Simulation summary

Q: What does transition-state theory on HSE06-D3(BJ)//r²SCAN+rVV10 give for the etch step (*O)3Si(CH3) + H2O(g) → (*O)3Si(OH) + CH4(g) (H2O replacing CH3) on α-cristobalite SiO2(101) with 4.9 Si-CH3 per nm² (1.63 nm² supercell) (remark: r2SCAN+rVV10 missed its lab check on barriers)?
A: The log10 of the rate of crossing the barrier in s⁻¹ (from the gas at 1 Torr, per free site, 25 °C) is -32.2, the log10 of the rate of crossing the barrier in s⁻¹ (from the gas at 1 Torr, per free site, 250 °C) is -17.6, the log10 of the rate of crossing the barrier in s⁻¹ (from the gas at 1 Torr, per free site, 600 °C) is -9.7, the log10 of the rate constant of crossing the barrier in s⁻¹ (from the adsorbed state, 25 °C) is -26.6, the log10 of the rate constant of crossing the barrier in s⁻¹ (from the adsorbed state, 250 °C) is -10.2 and the log10 of the rate constant of crossing the barrier in s⁻¹ (from the adsorbed state, 600 °C) is -1.5.

Task: estimate the transition-state theory on r²SCAN+rVV10 result for the etch step (*Ge)2(*GeH)SiF + HF(g) → (*Ge)(*GeH)SiF2 + *GeH (HF breaking the Si-Ge back bond; Ge in place of three of the site's Si neighbours) on H-terminated Si(100)-(2×1), one H per dimer atom (surface unit cell of 1.18 nm²) (remark: this method missed its lab check on barriers).
Answer: log10 of the rate of crossing the barrier in s⁻¹ (from the gas at 1 Torr, per free site, 25 °C) -14.6, log10 of the rate of crossing the barrier in s⁻¹ (from the gas at 1 Torr, per free site, 250 °C) -7.0, log10 of the rate of crossing the barrier in s⁻¹ (from the gas at 1 Torr, per free site, 600 °C) -2.9, log10 of the rate constant of crossing the barrier in s⁻¹ (from the adsorbed state, 25 °C) -10.7, log10 of the rate constant of crossing the barrier in s⁻¹ (from the adsorbed state, 250 °C) -0.9 and log10 of the rate constant of crossing the barrier in s⁻¹ (from the adsorbed state, 600 °C) 4.3

Q: What does transition-state theory on RPBE//r²SCAN+rVV10 give for the etch step (*GeH)(*Si)2SiH + HF(g) → (*Si)2SiHF + *GeH2 (HF breaking the Si-Ge dimer bond) on Si0.5Ge0.5(100)-(2×1), with one H on each dimer atom (at the Si that starts bonded to H at 1.49, Si at 2.35, Si at 2.36 and Ge at 2.46 Å, whose 2.46 Å bond breaks, 1.22 nm² cell) (remark: r2SCAN+rVV10 missed its lab check on barriers; one random arrangement of the alloy)?
A: The log10 of the rate of crossing the barrier in s⁻¹ (from the gas at 1 Torr, per free site, 25 °C) is -20.1, the log10 of the rate of crossing the barrier in s⁻¹ (from the gas at 1 Torr, per free site, 250 °C) is -9.9 and the log10 of the rate of crossing the barrier in s⁻¹ (from the gas at 1 Torr, per free site, 600 °C) is -4.4.